First-principles data

HfMgAs2 [R-3m] by PBEsol => θD^el 304.3 K
Au4Ca3Ge2 [C2/m], neutral Ge vacancy, supercell size: 36 atoms by r2SCAN+SOC => DOS within ~0.4 eV of EF 0.414 states/eV per atom
SrHfSb2 [R-3m], (11-20) surface, 6.3 Å film by r²SCAN => DOS within ~0.2 eV of EF 0.839 states/eV per atom
SrVCoP2 [I-4m2], Cu substituting for Co, 1 in 5 by PBEsol+DMFT => largest local d moment surviving at long times in the paramagnet 0.722 Bohr magnetons, instantaneous d-shell moment (maximum over sites) 2.001 Bohr magnetons
Ag6InSb [Pmm2], neutral Ag-on-In antisite, 32-atom cell by r²SCAN => DOS within ~0.4 eV of EF 0.270 states/eV per atom
Hf2S2SeTe [P1], neutral Li in an interstitial position, pure-element reservoirs, 24-atom supercell by HSE06+D3(BJ) (remark: doubtful: it includes the strain energy of another functional's geometry) => E_f -1.67 eV
Bi2Sb2STe5 [P2/m], sheet, 2 layers by r2SCAN+D3(BJ) => effective mass of electrons 0.11 m_0
Ru6Pd [C2/m] by HSE06 => DOS within ~0.4 eV of EF 0.866 states/eV per atom